| Crystal | Space group | Case | Functional | Remark | Result |
|---|---|---|---|---|---|
| ZrTa2WC4 | R3m | - | MACE-MPA-0 (machine-learned potential) | - | polycrystalline shear modulus in the Voigt-Reuss-Hill approximation 189.8 GPa; Young's modulus E in the Hill approximation 483.1 GPa; second-order elastic constant C$_{11}$ 588.1 GPa; second-order elastic constant C$_{12}$ 212.0 GPa; second-order elastic constant C$_{13}$ 255.2 GPa; second-order elastic constant C$_{33}$ 568.9 GPa |
| ScNi$_2$AsO$_6$ | R3 | cadmium at the scandium position, 1-in-4 replacement | revTPSS | - | computed maximum gap around the Fermi energy 1.251 eV; computed occupied-unoccupied gap 0.000 eV |
| Y$_3$GeTe$_2$ | C2/m | - | PET-OMat-S (machine-learned potential) | - | compression modulus 59 GPa |
| LiLa$_2$TaO$_6$ | R$\bar{3}$ | - | PBEsol | - | reciprocal of the direction-averaged inverse hole effective mass 1.363 m_e |
| HfTiNiSi$_2$ | Pmc2$_1$ | - | HISS | - | computed bandgap 0.00 eV |
| SrV$_2$O$_6$ | C2/m | - | AK13 | doubtful | CBM effective mass 2.12 m_e |
| β-Sr2SiO4 | P21/c | Ba substituting for Sr (8-fold site), 1 in 8 | r2SCAN+D3(BJ) | doubtful: it includes the strain energy of another functional's geometry | energy of substitution 0.47 eV |
| ThZr$_2$O$_6$ | C2/m | - | PBEsol | - | compression modulus 141 GPa |